First-principles data

Q: What does DFT-r2SCAN give for Ti_Zr in HfZrO4 (space group #65) (remark: the spin is unsure)?
A: The on-site magnetic moment of Ti in the -2 charge state, integrated over the PAW sphere is 1.44 μ_B.